DFT results

Compound & Symmetry & Functional & CH4 adsorption energy ΔE_ads in the molecular state from r2SCAN [eV] \\
\hline
Ba5Bi3(0001) surface & P63/mcm & r2SCAN & -0.12 \\